DFT results

transition-state theory on HSE06-D3(BJ)//r2SCAN+rVV10 predicts that the etch step (*CH2)(*O)2SiF + HCl(g) → (*O)2SiClF + *CH3 (HCl breaking the Si-C back bond; CH2 in place of one of the site's O neighbours) on hydroxylated α-cristobalite SiO2(101) surface with a single-silanol density of 4.9 OH/nm² (periodic surface cell, 1.63 nm² in area) (remark: r2SCAN+rVV10 missed its lab check on barriers) has a log10 of the rate per vacant site in s⁻¹ for barrier crossing from the gas phase, 1 Torr and 25 °C of -30.4, a log10 of the rate per vacant site in s⁻¹ for barrier crossing from the gas phase, 1 Torr and 250 °C of -16.2, a log10 of the rate per vacant site in s⁻¹ for barrier crossing from the gas phase, 1 Torr and 600 °C of -8.6, a log10(k/s⁻¹) from the adsorbed state at 25 °C of -28.1, a log10(k/s⁻¹) from the adsorbed state at 250 °C of -10.8 and a log10(k/s⁻¹) from the adsorbed state at 600 °C of -1.6.
transition-state theory on HSE06-D3(BJ)//r2SCAN+rVV10 with a ωB97M-V cluster correction gives the reaction Ge2H6(g) → GeH3* + GeH3* (dissociative adsorption; GeH3 goes to the Si atom and GeH3 to the Ge atom) at the two atoms of one dimer (bare Si and bare Ge) on H-precovered Si0.5Ge0.5(001)-(2×1), reaction site excepted, under −2.0% epitaxial strain to match Si (slab model with a 2.36 nm² lateral cell) (remark: r2SCAN+rVV10 missed its lab check on barriers; a lower path may exist; one random arrangement of the alloy) a log₁₀ of the rate of crossing the barrier from the gas, per free site, in s⁻¹, at p = 1 Torr and T = 400 °C of -1.0, a log₁₀ of the rate of crossing the barrier from the gas, per free site, in s⁻¹, at p = 1 Torr and T = 600 °C of -0.3, a log₁₀ of the rate of crossing the barrier from the gas, per free site, in s⁻¹, at p = 1 Torr and T = 800 °C of 0.2, a log₁₀ of the rate of crossing the barrier from the gas, per free site, in s⁻¹, at p = 1 Torr and T = 1000 °C of 0.5, a log10(k/s⁻¹) from the adsorbed state at 400 °C of 5.0 and a log10(k/s⁻¹) from the adsorbed state at 600 °C of 6.8.
transition-state theory on r2SCAN+rVV10 gives the etch step (*Si)2(*SiCl)Si• + SF4(g) → (*Si)2(*SiCl)SiF + SF3(g) (the dangling bond taking F from SF4) on (2×1)-reconstructed Si(100) carrying one Cl on every dimer atom (periodic surface cell, 1.18 nm² in area) (remark: this method missed its lab check on barriers; semilocal DFT tends to lower or remove radicals' barriers) a log10 of the rate per vacant site in s⁻¹ for barrier crossing from the gas phase, 1 Torr and 25 °C of 3.6, a log10 of the rate per vacant site in s⁻¹ for barrier crossing from the gas phase, 1 Torr and 250 °C of 2.9, a log10 of the rate per vacant site in s⁻¹ for barrier crossing from the gas phase, 1 Torr and 600 °C of 2.8, a log10(k/s⁻¹) from the adsorbed state at 25 °C of 8.9, a log10(k/s⁻¹) from the adsorbed state at 250 °C of 10.9 and a log10(k/s⁻¹) from the adsorbed state at 600 °C of 12.0.
transition-state theory on RPBE//r2SCAN+rVV10 predicts that the reaction SbH3(g) → SbH2* + H* (dissociative adsorption) at neighbouring atoms of two dimers in one row (bare Ge and bare Ge) on clean Ge(001)-2x1 (slab model with a 2.56 nm² lateral cell) (remark: r2SCAN+rVV10 missed its lab check on barriers; a barrierless path may exist) has a log₁₀ of the rate of crossing the barrier from the gas, per free site, in s⁻¹, at p = 1 Torr and T = 300 °C of 0.0, a log₁₀ of the rate of crossing the barrier from the gas, per free site, in s⁻¹, at p = 1 Torr and T = 400 °C of 0.3 and a log₁₀ of the rate of crossing the barrier from the gas, per free site, in s⁻¹, at p = 1 Torr and T = 500 °C of 0.6.
transition-state theory on RPBE//r2SCAN+rVV10 gives the reaction N2H4(g) → NH2* + NH2* (dissociative adsorption; NH2 goes to the N rest atom and NH2 to the Ga adatom) at an adatom and the nearest rest atom (bare Ga and bare N) on clean GaN(000-1)-(2×2) with Ga adatoms (slab model with a 1.05 nm² lateral cell) (remark: r2SCAN+rVV10 missed its lab check on barriers) a log₁₀ of the rate of crossing the barrier from the gas, per free site, in s⁻¹, at p = 1 Torr and T = 700 °C of 0.5, a log₁₀ of the rate of crossing the barrier from the gas, per free site, in s⁻¹, at p = 1 Torr and T = 900 °C of 0.8, a log₁₀ of the rate of crossing the barrier from the gas, per free site, in s⁻¹, at p = 1 Torr and T = 1100 °C of 1.0, a log10(k/s⁻¹) from the adsorbed state at 700 °C of 6.7, a log10(k/s⁻¹) from the adsorbed state at 900 °C of 7.8 and a log10(k/s⁻¹) from the adsorbed state at 1100 °C of 8.5.
transition-state theory on rev-vdW-DF2//r2SCAN+rVV10 predicts that the ligand transfer F* + SiHCl(CH3)2 → Cl* + SiHF(CH3)2, which hands Cl to a top Al atom (originally bonded to 2 O and 2 F) on fluorinated α-Al2O3(0001) with 10.2×10¹⁴ F/cm² (periodic surface cell, 1.37 nm² in area) (remark: r2SCAN+rVV10 missed its lab check on barriers; the starting site has a lower form) has a log10 of the rate per vacant site in s⁻¹ for barrier crossing from the gas phase, 1 Torr and 150 °C of 1.6, a log10 of the rate per vacant site in s⁻¹ for barrier crossing from the gas phase, 1 Torr and 250 °C of 1.4, a log10 of the rate per vacant site in s⁻¹ for barrier crossing from the gas phase, 1 Torr and 350 °C of 1.3, a log10(k/s⁻¹) from the adsorbed state at 150 °C of 6.9, a log10(k/s⁻¹) from the adsorbed state at 250 °C of 7.9 and a log10(k/s⁻¹) from the adsorbed state at 350 °C of 8.6.